Simulation summary

PET-OMAD-S (machine-learned potential) predicts that ordered Si$_{0.5}$Ge$_{0.25}$Sn$_{0.25}$ (P3m1) (-1.5% biaxial strain in the (0001) plane) has an energy relative to the unstrained cell of 4.761 meV/atom and a mean in-plane stress, positive in tension of -2.216 GPa. PW91 predicts that Mg$_3$As$_2$ (P$\bar{3}$m1) (on the lattice of Mg3Sb2) has a lowest optical phonon at the zone centre (negative if imaginary) of -123.8 cm⁻¹.